According to r²SCAN + harmonic transition-state theory, an As dangling bond (back-bonds to one As, one Ga and one In) near Al$_2$O$_3$ on In$_{0.5}$Ga$_{0.5}$As(001) with an As-terminated surface (1.3 Å into the In0.5Ga0.5As from interface 1, the upper As-terminated (001) face of In0.5Ga0.5As against Al2O3, total charge +1, reaction: As-H + H on an anion → bare As + H2) (remark: one path at one site in one model; the reactants have a lower arrangement; a lower spin state wasn't relaxed; only H's modes are counted; no tunnelling; not checked against measurements) has a kinetic isotope effect on the forward rate, hydrogen over deuterium (at 125 °C) of 6.1 and a kinetic isotope effect on the forward rate, hydrogen over deuterium (at 400 °C) of 3.0.
According to B3LYP-D4/C-PCM, the first transition state in the aqueous cleavage of the Al-O bond of Al(OH)2(H2O)-OSi(OH)3 (a cluster model of a silicate of Al) by H3PO4 (3 further explicit waters, etchant at 1 mol/L, a path on which the metal first binds the new group; at this point: Al-O forms) has a Al-O distance (bond to the leaving group) of 1.719 Å, a magnitude of the imaginary frequency of 52 cm-1, a Al-O distance (forming bond) of 2.739 Å and an angle between the forming bond and the bond to the leaving group of 79 degrees.
At the LAK on r²SCAN geometries level, a Zn atom (bonded to 4 O; 3.32 Å from the defect) at an O vacancy (charge 0; the missing O was bonded to 3 In and 1 Zn; nearest metals Zn at 1.8 Å, In at 2.1 Å, In at 2.6 Å, In at 2.7 Å and Ga at 3.1 Å) in amorphous phase of In-Ga-Zn-O with 4:2:3 cation stoichiometry (remark: such values missed their lab check; a learned potential made the glass) shows a quadrupole coupling C_Q of ⁶⁷Zn of -15.3 MHz.
According to ωB97M-V, the gas-phase reaction BH2(NMe2) → BH3 + MeN=CH2 has a magnitude of the transition state's imaginary frequency of 292 cm-1, a C-H distance in the transition state (breaking bond) of 2.147 Å, a B-N distance in the transition state (breaking bond) of 1.788 Å and a B-H distance in the transition state (forming bond) of 1.223 Å.